At the r²SCAN level, an O atom (bonded to 1 In, 1 Ga and 1 Zn; 3.28 Å from the defect) at an O vacancy holding two H (charge 0; as two H on metals; the missing O was bonded to 3 Zn; nearest metals Zn at 1.6 Å, Zn at 2.1 Å, Zn at 2.3 Å, Zn at 3.1 Å and In at 3.7 Å) in amorphous InGaZnO4 (cooled at 270 K/ps) (remark: such values missed their lab check; a learned potential made the glass) shows a NQCC C_Q for ¹⁷O of 5.15 MHz and a η_Q of 0.67.